Computed values

With r2SCAN+SOC, we obtain for CaCu2Ge2 in I4/mmm (r2SCAN structure) a ballistic-limit conductance per cross-sectional area, current crossing the (001) plane of 0.688 ×10¹⁵ S/m², a ballistic-limit conductance per cross-sectional area, current crossing the (100) plane of 0.541 ×10¹⁵ S/m², a ballistic-limit conductance per cross-sectional area, current crossing the (110) plane of 0.541 ×10¹⁵ S/m², a ballistic-limit conductance per cross-sectional area, current crossing the (101) plane of 0.572 ×10¹⁵ S/m² and a ballistic-limit conductance per cross-sectional area, current crossing the (111) plane of 0.555 ×10¹⁵ S/m². Calculations on La2H5 in I41/amd (r2SCAN structure) with r2SCAN+SOC yield a ballistic-limit conductance per cross-sectional area, current crossing the (001) plane of 0.229 ×10¹⁵ S/m², a ballistic-limit conductance per cross-sectional area, current crossing the (100) plane of 0.156 ×10¹⁵ S/m², a ballistic-limit conductance per cross-sectional area, current crossing the (110) plane of 0.147 ×10¹⁵ S/m², a ballistic-limit conductance per cross-sectional area, current crossing the (101) plane of 0.184 ×10¹⁵ S/m² and a ballistic-limit conductance per cross-sectional area, current crossing the (111) plane of 0.169 ×10¹⁵ S/m².